Simulation summary

* CsLi2RbTe2 [P4mm, #99]: PET-OMat-S (machine-learned potential) (remark: without LO-TO splitting) maximum zone-center phonon frequency (no LO-TO splitting) 300 1/cm
* B19 IrW, +0.75% (100) biaxial strain: GGA-PBEsol (remark: without LO-TO splitting) maximum zone-center phonon frequency (no LO-TO splitting) 185 1/cm